* CuSeS in #29, ε_biax = +3% in the (001) plane: WC density of states within about 0.4 eV of the Fermi energy 0.580 states/eV per atom, strain energy per atom 12.90 meV atom⁻¹, mean in-plane stress (negative in compression) 3.587 GPa
* ordered Zr₀.₅Ti₀.₅Si₂ in #38, at 4 GPa: PBEsol lattice parameter a 3.584 Å, b 3.567 Å, c-axis lattice parameter 13.82 Å, theoretical density 4.726 g/cm³, average nearest-neighbour interatomic distance 2.510 Å, minimum distance from Zr to its nearest neighbors 2.646 Å
* Nb₂W₂CN₃ in #65: PBE density of states within about 0.2 eV of the Fermi energy 0.514 states/eV per atom
* ordered Sc₀.₈Al₀.₂N in #166: PET-OMat-S (machine-learned potential) C44 130.8 GPa, Poisson's ratio from the Hill-averaged bulk and shear moduli 0.216, longitudinal sound velocity vl (polycrystalline) 9.558 km/s, vt (polycrystal) 5.749 km/s, Debye temperature from elastic wave velocities 853.4 K